Computed values

Calculations on a single Ir adatom on Zn(0001) with r2SCAN+rVV10 yield a shortest adatom–Zn bond length at the saddle point of the hop with the lowest activation energy of 2.35 Å, a perpendicular height at the transition state for the most favourable hop, referenced to the clean surface's highest atom of 1.60 Å, a net atomic charge from Bader analysis at the saddle of the easiest hop of -0.78 e and a magnitude of the adatom's Hirshfeld spin moment at the transition state of the lowest-barrier hop of 0.00 Bohr magnetons.